First-principles data

With r2SCAN+rVV10, we obtain for GeCl4 adsorbed on unpassivated, adsorbate-free p(2x2) Ge(100) with asymmetric surface dimers (1.28 nm² surface unit cell) a shortest distance from the molecule's Cl to the surface's Ge of 3.18 Å.